## monoclinic HfO2 in P21/c, S on O's site next to Sr on Hf's site, charge +1, spin 1/2, on the O site with 3 Hf at a mean 2.08 Å, about C1 symmetry, nucleus: Hf with 7 O at 2.09 to 2.25 Å and 1 S at 2.57 Å, 2.57 Å from the atom with the most spin
PBEsol on HSE06 geometries results
remark: this charge is never the stable one; the isotropic part lacks core polarization
A_iso(¹⁷⁷Hf): -5.28 MHz
¹⁷⁷Hf anisotropic hyperfine parameter b (A∥ = a + 2b): 0.35 MHz